wurtzite GaN (P63mc), Au-on-Ga substitution (AuGa), charge +1, spin 3/2, about C3v symmetry, nucleus: Ga with 4 N at 1.94 to 1.95 Å, 5.52 Å from the atom with the most spin, mean of 3 alike / r²SCAN on HSE06 geometries (remark: the isotropic part lacks core polarization; in a test radical the isotropic part was over 25% off the all-electron value) / isotropic ⁶⁹Ga hyperfine coupling a -3.28 MHz / axial ⁶⁹Ga hyperfine coupling b (A∥ = a + 2b) 0.16 MHz